According to DFT-r2SCAN, F1 O2 V1 [No. 1] has a hole mass (at 9° from [110]) of 3.8 m_e and a hole mass (at 9° from [1−10]) of 10 m_e. According to r²SCAN + SOC, Ir1 O6 Sr3 [No. 148] has a magnetic anisotropy constant of 6.46 MJ/m³ and a magnetic anisotropy energy of 6.4 meV per magnetic atom. According to DFT-r2SCAN, Zr2PdBe2 [P4/mbm] has a reflectance (450 nm) of 48 %, a reflectance (550 nm) of 56 %, a reflectance (633 nm) of 59 % and a reflectance (650 nm) of 59 %. At the DFT-r2SCAN level, Co1 Pt1 Sc1 Zr1 [No. 216] shows a states at the Fermi level of 0.57 per eV per atom.